Calculations on GeN4Si2 [Imma] with r2SCAN yield a calculated electronic band gap of 2.46 eV.